First-principles data

When TaC2 (P6/mmm) is calculated with MS1, the N(E) within ~0.2 eV of E_F is 0.426 states/eV per atom and the mean carrier speed at the Fermi energy is 7.974 10⁵ m/s.
We ran TPSS on tetragonal ZrSb2 (P4/nmm) and found that its N(E) within ~0.2 eV of E_F is 0.409 states/eV per atom.
When HfZn5 (Cmmm) is calculated with r2SCAN+SOC, the N(E) within ~0.2 eV of E_F is 0.324 states/eV per atom.
When tetragonal YPdHgGe2 (I-4m2) (at the lattice parameters of YPdZnGe2) is calculated with r2SCAN, the N(E) within ~0.2 eV of E_F is 0.195 states/eV per atom.
When hexagonal BaRh3Ga2 (P6/mmm) is calculated with WC, the N(E) within ~0.2 eV of E_F is 0.428 states/eV per atom.
We ran LDA (VWN) on delafossite PdCoO2 (+0.5% axial strain in the [0001] direction) and found that its N(E) within ~0.2 eV of E_F is 0.196 states/eV per atom and its mean carrier speed at the Fermi energy is 4.476 10⁵ m/s.
When rutile RuO2 (strained +1.12% in shear between [100] and [001]) is calculated with HSE06, the N(E) within ~0.2 eV of E_F is 0.193 states/eV per atom.
When Nb3Rh (Pm-3n) is calculated with WC, the N(E) within ~0.2 eV of E_F is 0.775 states/eV per atom.
We ran PBEsol on trigonal SrYAu2Ga2 (P-3m1) and found that its N(E) within ~0.2 eV of E_F is 0.503 states/eV per atom, its shear modulus (VRH average) is 37.31 GPa, its Hill Young's modulus E_H is 94.74 GPa, its c11 is 159.2 GPa, its c12 is 57.96 GPa and its c13 is 34.55 GPa.
We ran HSE06 on rhombohedral Sb (R-3m) (biaxial ε_∥ = -0.5%, (11-20) plane) (remark: doubtful: the k-mesh, or the interpolation on it, may be too coarse) and found that its N(E) within ~0.2 eV of E_F is 0.050 states/eV per atom.
We ran rVV10 on trigonal Ti3STe5 (P3m1) (at the lattice parameters of Hf3STe5) and found that its N(E) within ~0.2 eV of E_F is 0.671 states/eV per atom.
When trigonal ZrTi2Se6 (P-3m1) is calculated with LDA, the N(E) within ~0.2 eV of E_F is 0.288 states/eV per atom.
We ran LDA (VWN) on hexagonal YIr3B2 (P6/mmm) and found that its N(E) within ~0.2 eV of E_F is 0.338 states/eV per atom.
We ran r2SCAN on orthorhombic IrPt3 (Pmmm) and found that its N(E) within ~0.2 eV of E_F is 1.502 states/eV per atom, its mean carrier speed at the Fermi energy is 3.215 10⁵ m/s, its unscreened plasma energy averaged over polarisation directions is 6.646 eV and its bulk resistivity × MFP, directional mean is 4.947 10⁻¹⁶ Ω m².
When orthorhombic ordered Mn2Ga0.5Al0.5 (Cmmm) is calculated with optB88-vdW, the N(E) within ~0.2 eV of E_F is 1.015 states/eV per atom.
We ran LAK on BaCaLa2Cu (P4/mmm) and found that its N(E) within ~0.2 eV of E_F is 1.342 states/eV per atom.